Calculated properties

a-InGaZnO4 (cooling rate 3 K/ps), Zn atom (bonded to 4 O at 1.93 to 2.13 Å) (the lower in coupling of 2 such), pristine, quenched model 2
functional: LAK on r²SCAN geometries
remark: such values missed their lab check; a learned potential made the glass
⁶⁷Zn quadrupole coupling C_Q (eQV_zz/h): 22.4 MHz

amorphous In-Ga-Zn oxide (In:Ga:Zn = 5:1:3), Zn atom (bonded to 3 O; to 4 O without the defect; 2.56 Å from the defect) at an O vacancy (charge +2; the missing O was bonded to 3 In and 1 Zn; nearest metals In at 2.3 Å, In at 2.3 Å, Zn at 2.6 Å, In at 2.6 Å and In at 3.7 Å)
functional: HSE06 on r²SCAN geometries
remark: such values missed their lab check; a learned potential made the glass
⁶⁷Zn quadrupole coupling C_Q (eQV_zz/h): 42.1 MHz

amorphous In-Ga-Zn-O (In:Ga:Zn = 1:1:2), Zn atom (bonded to 4 O; 3.84 Å from the defect) at interstitial H (charge +1; as a hydroxyl; nearest metals Ga at 2.5 Å, Zn at 2.6 Å, Zn at 2.6 Å, Ga at 2.7 Å and In at 2.7 Å)
functional: r2SCAN meta-GGA
remark: such values missed their lab check; a learned potential made the glass
⁶⁷Zn quadrupole coupling C_Q (eQV_zz/h): -16.3 MHz
ηQ: 0.57

amorphous In-Zn-O with In:Zn = 1:3, Zn atom (bonded to 5 O; 3.33 Å from the defect) at interstitial H (charge -1; as a hydroxyl; nearest metals Zn at 2.3 Å, Zn at 2.4 Å, Zn at 2.5 Å, Zn at 2.7 Å and Zn at 2.9 Å)
functional: LAK on r²SCAN geometries
remark: such values missed their lab check; a learned potential made the glass; it may ionize in a larger cell; metals trap two of the electrons, and in HSE06 such forms are almost never as stable as charge +1; includes a lasting rearrangement of the glass
⁶⁷Zn quadrupole coupling C_Q (eQV_zz/h): 27.4 MHz